Calculated properties

Crystal; Case; Theory; Remark; Result
wurtzite ZnO(101̄0) surface, hydroxylated to 3.0 terminal OH nm⁻² and 3.0 bridging OH nm⁻², with 3.0 H₂O nm⁻²; reaction O-H* + SiH2(NEt2)2 → O-SiH2(NEt2)* + HNEt2 (first ligand exchange), periodic surface cell, 1.34 nm²; rev-vdW-DF2//r2SCAN+rVV10; not checked against measurements; "binding energy before reaction (negative if bound) -0.69 eV; ΔE_rxn from the separated reactants to the separated products 0.23 eV; reaction energy for the lowest-energy site found, between separated reactants and separated products -0.83 eV"
As dangling bond (backed by one Al, one Ga and one In) with added NH2 near the interface of Al2O3 on As-terminated In0.5Ga0.5As(001); 1.1 Å deep in In₀.₅Ga₀.₅As, interface 1, top As-terminated In₀.₅Ga₀.₅As(001)/Al₂O₃ interface; r2SCAN; "one site in one model; the passivant also bonds to other atoms; this method missed its lab check"; "d(N-H), q = 0 1.021 Å; harmonic N-H stretch frequency at charge 0 3390 cm⁻¹; anharmonic N-H stretch vibration wavenumber, q = 0 3212 cm⁻¹; harmonic ν̃(N–D) for defect charge 0 2477 cm⁻¹; anharmonic N–D stretching-mode wavenumber (q = 0) 2382 cm⁻¹"
homogeneous gas-phase protolytic reaction between Nb(OH)₃Cl₂ and H₂O producing Nb(OH)₄Cl and HCl; -; r2SCAN-D4 on a saddle from the learned potential OrbMol-v2; "not checked against measurements; DFT didn't confirm this saddle"; saddle-point electronic energy relative to the reactant asymptote on the singlet PES (step 2 of 2) -15.9 kJ/mol
rock salt Al0.75Sc0.25N with Mg on 8.33% of the cation sites and Zr on 8.33% of the cation sites; stress-free, one quasi-random Al28Sc12Zr4Mg4N48 cell; HSE06 on r2SCAN+rVV10 geometries; not checked against measurements; "valence band offset relative to the wurtzite phase (anion-aligned) 0.60 eV; shift of the conduction band minimum from its wurtzite-phase value, referenced to the anions -0.58 eV"
a-InZnO (In:Zn = 5:1); mean spectrum of 56 random O atoms, non-defective, convolved with a 1 eV broadening function, energies calibrated using the peak observed for ZnO; LAK with a full core hole on r2SCAN geometries; "such values missed their lab check; a learned potential made the glass"; "E_onset (O K-edge, σ = 0.25 Mb) 531.38 eV; normalized first moment of the O K-edge XAS spectrum over 528–548 eV 538.25 eV; E_peak (O K-edge XAS, peak 1 of 2) 533.3 eV; absorption peak position E_peak at the O K edge (peak 2 of 2) 537.8 eV"
AlSb:Te (F-43m, N_Te = 5.4×10²⁰ cm⁻³, 3.12% of Sb sites); neutral dopants in a periodic supercell, lattice constants fixed at the undoped r2SCAN+rVV10 values, without SOC; TASK on r2SCAN geometries; not checked against measurements; free-electron-to-donor ratio n/N_D 1
an extra Pd atom in amorphous TaC; relaxed from the largest voids, mean over sites; r2SCAN; a learned potential made the glass; "Bader charge of Pd at rest -0.39 e; Bader volume of Pd at its equilibrium site 16.5 Å^3; local moment on the Pd atom at its resting site 0 μB; distance from Pd to its nearest neighbor at rest 2.18 Å"
SiHCl₂ adsorbate on Si-terminated Mo₃Si(110) bearing 17.7 Mo atoms nm⁻²; cell cross-section 1.35 nm^2; r2SCAN+rVV10//rev-vdW-DF2; "the same calculation in rev-vdW-DF2 missed its lab check on clean surfaces; an adsorbed state may be short-lived"; "formation energy relative to HCl(g), SiH₄(g) and H₂(g) -4.54 eV; change in adsorbate binding energy from the clean surface (positive = weakened, negative = strengthened) -1.64 eV"